DFT results

ωB97M-V/SMD//B3LYP-D4 run on H3PO4-mediated Si–N bond cleavage in the Si(OH)3-NH2 cluster model of SiN_x in water, 4 further explicit waters, etchant at 1 mol/L, associative path (remark: this method missed its lab check; the change with temperature is unreliable; ωB97M-V's Si-N barriers are far below those from measured etch rates) finished: Gibbs energy barrier at 80 °C (largest rise from the reactants or any minimum reached first) = 20.4 kJ/mol, log10 of the Eyring rate per bond in s⁻¹ (80 °C, 1 mol/L of etchant) = 9.9, Gibbs energy barrier at 160 °C (largest rise from the reactants or any minimum reached first) = 32.1 kJ/mol, log10 of the Eyring rate per bond in s⁻¹ (160 °C, 1 mol/L of etchant) = 9.1
ωB97M-V/SMD//B3LYP-D4 run on the aqueous cleavage of the Si-O bond of Si(OSiH3)3-OH (a cluster model of SiO2) by H3PO4, 3 further explicit waters, etchant at 1 mol/L, associative path (remark: this method missed its lab check; the change with temperature is unreliable) finished: Gibbs energy barrier at 80 °C (largest rise from the reactants or any minimum reached first) = 82.7 kJ/mol, log10 of the Eyring rate per bond in s⁻¹ (80 °C, 1 mol/L of etchant) = 0.6, Gibbs energy barrier at 160 °C (largest rise from the reactants or any minimum reached first) = 102.0 kJ/mol, log10 of the Eyring rate per bond in s⁻¹ (160 °C, 1 mol/L of etchant) = 0.6
ωB97M-V/SMD//B3LYP-D4 run on aqueous oxidation of the Si-H bond of Si(OSiH3)3-H (a cluster model of silicon's native oxide) by H2O2 with HF, 3 further explicit waters, etchant at 1 mol/L, its parts already together, multistep oxidation (remark: this method missed its lab check; the change with temperature is unreliable) finished: Gibbs energy barrier at 80 °C (largest rise from the reactants or any minimum reached first) = 141.3 kJ/mol, log10 of the Eyring rate per bond in s⁻¹ (80 °C, 1 mol/L of preassociated etchant) = -8.0
ωB97M-V/SMD//B3LYP-D4 run on aqueous cleavage of the Si-Ge bond of Si(OSiH3)(GeH3)2-GeH3 (a cluster model of SiGe under its native oxide) by F⁻, 3 further explicit waters, etchant at 1 mol/L, associative path (remark: this method missed its lab check; the change with temperature is unreliable; ωB97M-V's barriers for Ge and SiGe are far above those from measured etch rates) finished: Gibbs energy barrier at 80 °C (largest rise from the reactants or any minimum reached first) = 75.8 kJ/mol, log10 of the Eyring rate per bond in s⁻¹ (80 °C, 1 mol/L of etchant) = 1.7
ωB97M-V/SMD//B3LYP-D4 run on the aqueous cleavage of the Ge-H bond of GeH(GeH3)2-H (a cluster model of germanium) by HF2⁻ with NH4⁺, 3 further explicit waters, etchant at 1 mol/L, its parts already together, direct path with no adduct (remark: this method missed its lab check; the change with temperature is unreliable; ωB97M-V's barriers for Ge and SiGe are far above those from measured etch rates) finished: Gibbs energy barrier at 80 °C (largest rise from the reactants or any minimum reached first) = 140.7 kJ/mol, log10 of the Eyring rate per bond in s⁻¹ (80 °C, 1 mol/L of preassociated etchant) = -7.9
ωB97M-V/SMD//B3LYP-D4 run on H3PO4-induced Si–Si bond scission in the silicon model cluster Si(SiH3)F2–SiH3 in the aqueous phase, 3 further explicit waters, etchant at 1 mol/L, associative path (remark: this method missed its lab check; the change with temperature is unreliable) finished: Gibbs energy barrier at 80 °C (largest rise from the reactants or any minimum reached first) = 108.2 kJ/mol, log10 of the Eyring rate per bond in s⁻¹ (80 °C, 1 mol/L of etchant) = -3.1, Gibbs energy barrier at 160 °C (largest rise from the reactants or any minimum reached first) = 124.8 kJ/mol, log10 of the Eyring rate per bond in s⁻¹ (160 °C, 1 mol/L of etchant) = -2.1
ωB97M-V/SMD//B3LYP-D4 run on Si–O bond cleavage by aqueous F⁻ in the low-k organosilicate cluster model Si(CH3)3-OH, 3 further explicit waters, etchant at 1 mol/L, associative path (remark: this method missed its lab check; the change with temperature is unreliable) finished: Gibbs energy barrier at 80 °C (largest rise from the reactants or any minimum reached first) = 107.1 kJ/mol, log10 of the Eyring rate per bond in s⁻¹ (80 °C, 1 mol/L of etchant) = -3.0
ωB97M-V/SMD//B3LYP-D4 run on the aqueous cleavage of the Si-Cl bond of Si(SiH3)3-Cl (a cluster model of silicon after a halogen's etch) by water (helped by NH3), 3 further explicit waters, etchant at 1 mol/L, associative path (remark: this method missed its lab check; the change with temperature is unreliable; rough, as its top isn't a saddle) finished: Gibbs energy barrier at 80 °C (largest rise from the reactants or any minimum reached first) = 39.5 kJ/mol, log10 of the Eyring rate per bond in s⁻¹ (80 °C, 1 mol/L of etchant) = 7.0
ωB97M-V/SMD//B3LYP-D4 run on SiO2 etching by aqueous HF2⁻ plus NH4⁺ (cluster Si(OH)3-OSiH3, Si-O bond broken), 3 further explicit waters, etchant at 1 mol/L, its parts already together, associative path (remark: this method missed its lab check; the change with temperature is unreliable) finished: Gibbs energy barrier at 80 °C (largest rise from the reactants or any minimum reached first) = 61.4 kJ/mol, log10 of the Eyring rate per bond in s⁻¹ (80 °C, 1 mol/L of preassociated etchant) = 3.8
ωB97M-V/SMD//B3LYP-D4 run on oxidative attack of H2O2 on the Si–Si bond of SiH2(SiH3)–SiH3 (a cluster representing silicon) in water, 3 further explicit waters, etchant at 1 mol/L, multistep oxidation (remark: this method missed its lab check; the change with temperature is unreliable) finished: Gibbs energy barrier at 80 °C (largest rise from the reactants or any minimum reached first) = 145.4 kJ/mol, log10 of the Eyring rate per bond in s⁻¹ (80 °C, 1 mol/L of etchant) = -8.6
ωB97M-V/SMD//B3LYP-D4 run on neutral aqueous hydrolysis of Si(OSiH3)(OH)F–OSiH3 (a cluster mimicking SiO2) at the Si–O bond, 3 further explicit waters, in pure water, associative path (remark: this method missed its lab check; the change with temperature is unreliable) finished: Gibbs energy barrier at 80 °C (largest rise from the reactants or any minimum reached first) = 68.2 kJ/mol, log10 of the Eyring rate per bond in s⁻¹ (80 °C, in pure water) = 2.8, Gibbs energy barrier at 160 °C (largest rise from the reactants or any minimum reached first) = 82.9 kJ/mol, log10 of the Eyring rate per bond in s⁻¹ (160 °C, in pure water) = 3.0
ωB97M-V/SMD//B3LYP-D4 run on rupture of the Si–N bond of Si(NHSiH3)2F-NHSiH3 (a model cluster for silicon nitride) by a water molecule with the aid of the F⁻ anion in aqueous solution, 3 further explicit waters, etchant at 1 mol/L, associative path (remark: this method missed its lab check; the change with temperature is unreliable; ωB97M-V's Si-N barriers are far below those from measured etch rates) finished: Gibbs energy barrier at 80 °C (largest rise from the reactants or any minimum reached first) = 72.7 kJ/mol, log10 of the Eyring rate per bond in s⁻¹ (80 °C, 1 mol/L of etchant) = 2.1
ωB97M-V/SMD//B3LYP-D4 run on Si-Ge bond breaking by OH⁻(aq) in SiGe modeled as a SiF3-GeH3 cluster, 3 further explicit waters, etchant at 1 mol/L, associative path (remark: this method missed its lab check; the change with temperature is unreliable; ωB97M-V's barriers for Ge and SiGe are far above those from measured etch rates) finished: Gibbs energy barrier at 80 °C (largest rise from the reactants or any minimum reached first) = 52.3 kJ/mol, log10 of the Eyring rate per bond in s⁻¹ (80 °C, 1 mol/L of etchant) = 5.1
ωB97M-V/SMD//B3LYP-D4 run on reaction of water with Ge(GeH3)2F-H (a cluster model for germanium) that breaks the Ge-H bond in aqueous solution, 3 further explicit waters, in pure water, associative path (remark: this method missed its lab check; the change with temperature is unreliable; ωB97M-V's barriers for Ge and SiGe are far above those from measured etch rates) finished: Gibbs energy barrier at 80 °C (largest rise from the reactants or any minimum reached first) = 150.3 kJ/mol, log10 of the Eyring rate per bond in s⁻¹ (80 °C, in pure water) = -9.4, Gibbs energy barrier at 160 °C (largest rise from the reactants or any minimum reached first) = 164.5 kJ/mol, log10 of the Eyring rate per bond in s⁻¹ (160 °C, in pure water) = -6.9
ωB97M-V/SMD//B3LYP-D4 run on the aqueous cleavage of the Si-O bond of Si(OSi(OH)3)(OH)2-OSi(OH)3 (a cluster model of SiO2) by HF with H3O⁺, 3 further explicit waters, etchant at 1 mol/L, its parts already together, associative path (remark: this method missed its lab check; the change with temperature is unreliable) finished: Gibbs energy barrier at 80 °C (largest rise from the reactants or any minimum reached first) = 67.1 kJ/mol, log10 of the Eyring rate per bond in s⁻¹ (80 °C, 1 mol/L of preassociated etchant) = 2.9
ωB97M-V/SMD//B3LYP-D4 run on Si–Si bond cleavage by aqueous F⁻ at the (100)-like SiH(OH)-Si edge site of the H-terminated Si10 cage cluster, 3 further explicit waters, etchant at 1 mol/L, associative path (remark: this method missed its lab check; the change with temperature is unreliable) finished: Gibbs energy barrier at 80 °C (largest rise from the reactants or any minimum reached first) = 56.2 kJ/mol, log10 of the Eyring rate per bond in s⁻¹ (80 °C, 1 mol/L of etchant) = 4.6
ωB97M-V/SMD//B3LYP-D4 run on Si-Cl cleavage by HF(aq) in Si(OH)3-Cl, 3 further explicit waters, etchant at 1 mol/L, direct path with no adduct (remark: this method missed its lab check; the change with temperature is unreliable) finished: Gibbs energy barrier at 80 °C (largest rise from the reactants or any minimum reached first) = 55.7 kJ/mol, log10 of the Eyring rate per bond in s⁻¹ (80 °C, 1 mol/L of etchant) = 4.6
ωB97M-V/SMD//B3LYP-D4 run on HBr-mediated Ga–O bond scission in the Ga2O3 model cluster Ga(OH)2(H2O)-OGa(OH)2(H2O) in water, 3 further explicit waters, etchant at 1 mol/L, its parts already together, a path on which the metal first binds the new group (remark: this method missed its lab check; the change with temperature is unreliable; the metal has fewer neighbors than in many solids, so may react far more easily than its film; the metal may hold too few waters; ωB97M-V's barriers on metals are below measured ones; forms with a further bridge, which can be much lower, were left out) finished: Gibbs energy barrier at 80 °C (largest rise from the reactants or any minimum reached first) = 35.0 kJ/mol, log10 of the Eyring rate per bond in s⁻¹ (80 °C, 1 mol/L of preassociated etchant) = 7.7
ωB97M-V/SMD//B3LYP-D4 run on aqueous oxidation of the Si-Si bond of Si(AsH2)(SiH3)(OH)-SiH3 (a cluster model of silicon with arsenic) by H2O2, 3 further explicit waters, etchant at 1 mol/L, multistep oxidation (remark: this method missed its lab check; the change with temperature is unreliable) finished: Gibbs energy barrier at 80 °C (largest rise from the reactants or any minimum reached first) = 120.1 kJ/mol, log10 of the Eyring rate per bond in s⁻¹ (80 °C, 1 mol/L of etchant) = -4.9
ωB97M-V/SMD//B3LYP-D4 run on the aqueous cleavage of the Si-O bond of SiF3-OSi(OH)3 (a cluster model of SiO2) by two HF, 3 further explicit waters, etchant at 1 mol/L, its parts already together, associative path (remark: this method missed its lab check; the change with temperature is unreliable) finished: Gibbs energy barrier at 80 °C (largest rise from the reactants or any minimum reached first) = 51.6 kJ/mol, log10 of the Eyring rate per bond in s⁻¹ (80 °C, 1 mol/L of preassociated etchant) = 5.2
ωB97M-V/SMD//B3LYP-D4 run on aqueous cleavage of the Si-Si bond of SiH(OH)-SiH2 in the ring SiH(OH)(SiH2)3 (a cluster model of amorphous silicon) by water, 3 further explicit waters, in pure water, direct path with no adduct (remark: this method missed its lab check; the change with temperature is unreliable) finished: Gibbs energy barrier at 80 °C (largest rise from the reactants or any minimum reached first) = 71.6 kJ/mol, log10 of the Eyring rate per bond in s⁻¹ (80 °C, in pure water) = 2.3, Gibbs energy barrier at 160 °C (largest rise from the reactants or any minimum reached first) = 84.5 kJ/mol, log10 of the Eyring rate per bond in s⁻¹ (160 °C, in pure water) = 2.8
ωB97M-V/SMD//B3LYP-D4 run on aqueous cleavage of the Ga-O bond of Ga(OH)2(H2O)-OZn(OH)(H2O)2 (a cluster model of an oxide of In, Ga, Zn or Sn, such as IGZO or ITO) by water, 3 further explicit waters, in pure water, hydrolysis (remark: this method missed its lab check; the change with temperature is unreliable; the metal has fewer neighbors than in many solids, so may react far more easily than its film; the metal may hold too few waters; ωB97M-V's barriers on metals are below measured ones; forms with a further bridge, which can be much lower, were left out) finished: Gibbs energy barrier at 80 °C (largest rise from the reactants or any minimum reached first) = 53.0 kJ/mol, log10 of the Eyring rate per bond in s⁻¹ (80 °C, in pure water) = 5.0, Gibbs energy barrier at 160 °C (largest rise from the reactants or any minimum reached first) = 68.3 kJ/mol, log10 of the Eyring rate per bond in s⁻¹ (160 °C, in pure water) = 4.7
ωB97M-V/SMD//B3LYP-D4 run on the aqueous oxidation of the Si-Si bond of Si(OH)3-SiH3 (a cluster model of silicon) by HO2⁻, 1 further explicit water, etchant at 1 mol/L, multistep oxidation (remark: this method missed its lab check; the change with temperature is unreliable; with so few waters the separated reactants lie too high, so the etchant seems too reactive) finished: Gibbs energy barrier at 80 °C (largest rise from the reactants or any minimum reached first) = 29.3 kJ/mol, log10 of the Eyring rate per bond in s⁻¹ (80 °C, 1 mol/L of etchant) = 8.5
ωB97M-V/SMD//B3LYP-D4 run on Si-Si bond cleavage in Si(OH)3-SiH3 (a cluster model of silicon) by OH⁻ in aqueous solution, 6 further explicit waters, etchant at 1 mol/L, associative path (remark: this method missed its lab check; the change with temperature is unreliable) finished: Gibbs energy barrier at 80 °C (largest rise from the reactants or any minimum reached first) = 56.8 kJ/mol, log10 of the Eyring rate per bond in s⁻¹ (80 °C, 1 mol/L of etchant) = 4.5
ωB97M-V/SMD//B3LYP-D4 run on HF2⁻-mediated cleavage of the Si-O bond of Si(OH)3-OH in water, 3 further explicit waters, etchant at 1 mol/L, associative path (remark: this method missed its lab check; the change with temperature is unreliable) finished: Gibbs energy barrier at 80 °C (largest rise from the reactants or any minimum reached first) = 60.1 kJ/mol, log10 of the Eyring rate per bond in s⁻¹ (80 °C, 1 mol/L of etchant) = 4.0
ωB97M-V/SMD//B3LYP-D4 run on the aqueous cleavage of the Ge-Si bond of Ge(OH)3-SiH3 (a cluster model of SiGe) by OH⁻, 3 further explicit waters, etchant at 1 mol/L, associative path (remark: this method missed its lab check; the change with temperature is unreliable; ωB97M-V's barriers for Ge and SiGe are far above those from measured etch rates) finished: Gibbs energy barrier at 80 °C (largest rise from the reactants or any minimum reached first) = 92.3 kJ/mol, log10 of the Eyring rate per bond in s⁻¹ (80 °C, 1 mol/L of etchant) = -0.8
ωB97M-V/SMD//B3LYP-D4 run on Si–N bond-breaking reaction of Si(NH2)2F-NHSiH3 (a cluster representing silicon nitride) with F⁻ and NH4⁺ in water, 3 further explicit waters, etchant at 1 mol/L, its parts already together, associative path (remark: this method missed its lab check; the change with temperature is unreliable; probably overstates the barrier, as another protonated group would leave first; ωB97M-V's Si-N barriers are far below those from measured etch rates) finished: Gibbs energy barrier at 80 °C (largest rise from the reactants or any minimum reached first, even off the path) = 41.7 kJ/mol, log10 of the Eyring rate per bond in s⁻¹ (80 °C, 1 mol/L of preassociated etchant) = 6.7
ωB97M-V/SMD//B3LYP-D4 run on HF-mediated Ta–O bond scission in the Ta2O5 model cluster TaO(OH)2-OTaO(OH)2 in water, 3 further explicit waters, etchant at 1 mol/L, a path on which the metal first binds the new group (remark: this method missed its lab check; the change with temperature is unreliable; the metal has fewer neighbors than in many solids, so may react far more easily than its film; the metal may hold too few waters; ωB97M-V's barriers on metals are below measured ones; forms with a further bridge, which can be much lower, were left out) finished: Gibbs energy barrier at 80 °C (largest rise from the reactants or any minimum reached first) = 95.0 kJ/mol, log10 of the Eyring rate per bond in s⁻¹ (80 °C, 1 mol/L of etchant) = -1.2
ωB97M-V/SMD//B3LYP-D4 run on acid hydrolysis of the Si–F bond in Si(OH)2F-F by aqueous H3O⁺, 3 further explicit waters, etchant at 1 mol/L, associative path (remark: this method missed its lab check; the change with temperature is unreliable; probably too high, as the hydronium must stay beside the bond) finished: Gibbs energy barrier at 80 °C (largest rise from the reactants or any minimum reached first) = 103.2 kJ/mol, log10 of the Eyring rate per bond in s⁻¹ (80 °C, 1 mol/L of etchant) = -2.4, Gibbs energy barrier at 160 °C (largest rise from the reactants or any minimum reached first) = 121.6 kJ/mol, log10 of the Eyring rate per bond in s⁻¹ (160 °C, 1 mol/L of etchant) = -1.7
ωB97M-V/SMD//B3LYP-D4 run on HF-mediated Ga–O bond scission in the Ga2O3 model cluster Ga(OH)2(H2O)-OGa(OH)2(H2O) in water, 3 further explicit waters, etchant at 1 mol/L, a path on which the metal first binds the new group (remark: this method missed its lab check; the change with temperature is unreliable; the metal has fewer neighbors than in many solids, so may react far more easily than its film; the metal may hold too few waters; ωB97M-V's barriers on metals are below measured ones; forms with a further bridge, which can be much lower, were left out) finished: Gibbs energy barrier at 80 °C (largest rise from the reactants or any minimum reached first) = 36.7 kJ/mol, log10 of the Eyring rate per bond in s⁻¹ (80 °C, 1 mol/L of etchant) = 7.4
ωB97M-V/SMD//B3LYP-D4 run on the aqueous cleavage of the Si-O bond of Si(OPO(OH)2)(OSiH3)2-OSiH3 (a cluster model of SiO2) by OH⁻, 3 further explicit waters, etchant at 1 mol/L, associative path (remark: this method missed its lab check; the change with temperature is unreliable) finished: Gibbs energy barrier at 80 °C (largest rise from the reactants or any minimum reached first) = 46.6 kJ/mol, log10 of the Eyring rate per bond in s⁻¹ (80 °C, 1 mol/L of etchant) = 6.0
ωB97M-V/SMD//B3LYP-D4 run on H2SO4-assisted hydrolysis of the Si–O bond in Si(CH3)(OH)2-OSiH3 (a low-k organosilicate cluster model) in aqueous solution, 3 further explicit waters, etchant at 1 mol/L, its parts already together, associative path (remark: this method missed its lab check; the change with temperature is unreliable) finished: Gibbs energy barrier at 80 °C (largest rise from the reactants or any minimum reached first) = 86.8 kJ/mol, log10 of the Eyring rate per bond in s⁻¹ (80 °C, 1 mol/L of preassociated etchant) = 0.0, Gibbs energy barrier at 160 °C (largest rise from the reactants or any minimum reached first) = 101.9 kJ/mol, log10 of the Eyring rate per bond in s⁻¹ (160 °C, 1 mol/L of preassociated etchant) = 0.7